Calculated properties

Compound & Symmetry & Case & Functional & Result \\
\hline
CoMoNiSi6 & I4mm, No. 107 & - & MACE-MPA-0 (machine-learned potential) & formation energy -0.27 eV per atom \\
AsGaNi2 & Pmn2_1, No. 31 & (100) surface plane, film thickness 10.4 Å & r²SCAN & specific surface energy 1.39 J/m^2 \\